First-principles data

Pd2PtCo3 (No. 12) by HSE12s → density of states within about 0.2 eV of the Fermi level 0.260 states/eV per atom, spin polarisation near the Fermi level -6.20 %, largest spin moment on one atom 2.475 μB
ZnIr2Sc3 (1 0 1) (No. 123), t_film = 6.1 Å by LDA (remark: doubtful) → density of states within about 0.2 eV of the Fermi level 1.062 states/eV per atom
Cu3ZnAl2 (Imma), (001) surface, 12.5 Å film by HSE06 → density of states within about 0.2 eV of the Fermi level 0.230 states/eV per atom
NbAlC2 (No. 166) by mBEEF → density of states within about 0.2 eV of the Fermi level 0.155 states/eV per atom, mean Fermi velocity 7.255 10⁵ m/s